DFT results

crystal, symmetry, functional, remark, energy relative to the composition-weighted average of LaCoGe and LaIrGe in their P4/nmm forms [meV/atom]
La₂CoIrGe₂, P4̄m2, BEEF-vdW, doubtful: it includes the strain energy of another functional's geometry, 8.724